DFT results

## AlMo₂Ti [F4̄3m, cubic], Ni_Al center, sublattice concentration 1/16
LDA results
remark: doubtful: it includes the strain energy of another functional's geometry
energy of substitution: -0.20 eV

## MnCuIn₂S₄ [I4̄2m, tetragonal], Zn_In center, sublattice concentration 1/8
HSE results
remark: doubtful: the cells may differ in a second way, such as a distortion that only some of them made, so their differences needn't come from the stated change
energy of substitution: -2.06 eV

## CdSrCs₂As₂ [P4̄m2, tetragonal], Ra_Cs center, sublattice concentration 1/8
PET-MAD-S 1.6+D3(BJ) (machine-learned potential) results
energy of substitution: -0.34 eV

## Nb₅Se₄ [I4/m, tetragonal], Au_Nb center (12-fold site), sublattice concentration 1/15
r2SCAN+rVV10 results
energy of substitution: 1.04 eV

## 211 MAX phase AlNb₂C, Ge_C center, sublattice concentration 1/8
r²SCAN results
energy of substitution: 4.43 eV

## Al₂Zn₂Ce [I4/mmm, tetragonal], Cd_Zn center, sublattice concentration 1/10
GGA-PBEsol results
energy of substitution: 0.58 eV

## HfLaNO₂ [I2₁2₁2₁, orthorhombic], C_N center, sublattice concentration 1/6
PET-OMat-S (machine-learned potential) results
energy of substitution: 4.15 eV

## CoGeO3 [C2/c], Ga substituting for Ge, 1 in 8
r2SCAN+rVV10 results
energy of substitution: -0.51 eV